Computed values

Within r2SCAN+rVV10, amorphous titanium tungsten niobium oxide (Ti$_{0.59}$W$_{0.27}$Nb$_{0.14}$O$_{2.34}$) (remark: a learned potential made the glass) is found to have a density (d) of 4.626 g/cm3, a Young's modulus of elasticity of 69.4 GPa, an average cation coordination number of 5.31, a mean bond distance of 1.900 Å and a formation energy E$_f$ of -2.86 eV atom⁻¹.
Within r2SCAN, amorphous tin zinc hafnium germanium oxide (Sn$_{0.68}$Zn$_{0.14}$Hf$_{0.12}$Ge$_{0.06}$O$_{1.86}$) (remark: a learned potential made the glass) is found to have an ε$_s$ of 14.7.
Within r2SCAN with HSE06's shift, amorphous Te-Sb (46 at.% Sb, balance Te) (remark: a learned potential made the glass) is found to have a n at 1550 nm of 5.329.
Within r2SCAN, amorphous Hf75Y10La8Al7 oxide (remark: a learned potential made the glass) is found to have an ε$_s$ of 18.4.
Within r2SCAN+rVV10, amorphous Si87Al13 oxynitride with 6% N (remark: a learned potential made the glass) is found to have a density (d) of 2.411 g/cm3, a Young's modulus of elasticity of 82.2 GPa, an average cation coordination number of 4.00, a mean bond distance of 1.645 Å and a formation energy E$_f$ of -2.83 eV atom⁻¹.
Within HSE06, amorphous La59Al32Si9 oxide (remark: a learned potential made the glass) is found to have a computed E$_{gap}$ (incl. tail states) of 5.11 eV.
Within r2SCAN, amorphous zinc hafnium silicon oxide (Zn$_{0.72}$Hf$_{0.14}$Si$_{0.14}$O$_{1.28}$) (remark: a learned potential made the glass) is found to have an ε$_s$ of 12.6.
Within r2SCAN+rVV10, amorphous silicon barium boron oxide (Si$_{0.51}$Ba$_{0.35}$B$_{0.14}$O$_{1.58}$) (remark: a learned potential made the glass) is found to have a density (d) of 3.701 g/cm3, a Young's modulus of elasticity of 49.6 GPa, an average cation coordination number of 5.12, a mean bond distance of 2.218 Å and a formation energy E$_f$ of -3.07 eV atom⁻¹.
Within r2SCAN, amorphous SiYON (32.5 at.% Si, 3.2 at.% Y, 53.4 at.% O and 10.9 at.% N) (remark: a learned potential made the glass) is found to have an ε$_s$ of 5.53.
Within r2SCAN+D3, amorphous Te-Sb (19 at.% Sb, balance Te) (remark: a learned potential made the glass) is found to have an energy of formation of 0.0495 eV atom⁻¹.
Within r2SCAN with HSE06's shift, amorphous titanium bismuth tantalum aluminum oxide (Ti$_{0.61}$Bi$_{0.18}$Ta$_{0.11}$Al$_{0.1}$O$_{1.915}$) (remark: a learned potential made the glass) is found to have a computed Tauc gap of 3.97 eV and a n at 633 nm of 2.299.
amorphous Si32Te68 was studied in r2SCAN with HSE06's shift (remark: a learned potential made the glass), where its n at 1550 nm equals 2.977.
amorphous silicon barium aluminum oxide (Si$_{0.56}$Ba$_{0.31}$Al$_{0.13}$O$_{1.625}$) was studied in r2SCAN+rVV10 (remark: a learned potential made the glass), where its density (d) equals 3.556 g/cm3, its Young's modulus of elasticity equals 52.5 GPa, its average cation coordination number equals 5.03, its mean bond distance equals 2.169 Å and its formation energy E$_f$ equals -3.15 eV atom⁻¹.
amorphous tin aluminum tungsten oxide (Sn$_{0.79}$Al$_{0.16}$W$_{0.05}$O$_{1.97}$) was studied in r2SCAN with HSE06's shift (remark: a learned potential made the glass), where its computed Tauc gap equals 2.87 eV and its n at 633 nm equals 2.023.
Within r2SCAN with HSE06's shift, amorphous Ta73Al27 oxide (remark: a learned potential made the glass) is found to have a computed Tauc gap of 4.75 eV and a n at 633 nm of 1.991.
Within r2SCAN, amorphous Hf83Al11La6 oxide (remark: a learned potential made the glass) is found to have an ε$_s$ of 19.0.
Within r2SCAN with HSE06's shift, amorphous silicon magnesium aluminum oxide (Si$_{0.38}$Mg$_{0.34}$Al$_{0.28}$O$_{1.52}$) (remark: a learned potential made the glass) is found to have a computed Tauc gap of 5.95 eV and a n at 633 nm of 1.592.
Within r2SCAN, amorphous Ta-Cu (33 at.% Cu, balance Ta) (remark: a learned potential made the glass) is found to have a density (d) of 14.49 g/cm3, an average coordination number Z of 12.5, a mean bond distance of 2.856 Å and a formation energy E$_f$ of 0.171 eV atom⁻¹.
amorphous Fe-B-Sc (14 at.% B and 13 at.% Sc, balance Fe) was studied in r2SCAN (remark: a learned potential made the glass), where its density (d) equals 6.463 g/cm3, its average coordination number Z equals 12.1, its mean bond distance equals 2.584 Å and its formation energy E$_f$ equals 0.0248 eV atom⁻¹.
amorphous In57Si28Sn15 oxide was studied in r2SCAN (remark: a learned potential made the glass), where its ε$_s$ equals 11.4.
amorphous Si59H26N15 at 2.292 g/cm³ was studied in r2SCAN+rVV10 (remark: a learned potential made the glass), where its Young's modulus of elasticity equals 102 GPa, its average coordination number Z equals 3.80, its mean bond distance equals 2.139 Å, its formation energy E$_f$ equals -0.104 eV atom⁻¹ and its p equals 2.6 GPa.
amorphous HfYAlON (23.5 at.% Hf, 12.1 at.% Y, 4.9 at.% Al, 34 at.% O and 25.6 at.% N) was studied in r2SCAN+rVV10 (remark: a learned potential made the glass), where its density (d) equals 7.717 g/cm3, its Young's modulus of elasticity equals 140 GPa, its average cation coordination number equals 5.67, its mean bond distance equals 2.168 Å and its formation energy E$_f$ equals -2.80 eV atom⁻¹.
amorphous Te-Si-Ge (21 at.% Si and 7 at.% Ge, balance Te) was studied in r2SCAN with HSE06's shift (remark: a learned potential made the glass), where its n at 1550 nm equals 3.320.
amorphous silicon strontium aluminum oxide (Si$_{0.78}$Sr$_{0.16}$Al$_{0.06}$O$_{1.81}$) was studied in r2SCAN with HSE06's shift (remark: a learned potential made the glass), where its computed Tauc gap equals 6.69 eV and its n at 633 nm equals 1.530.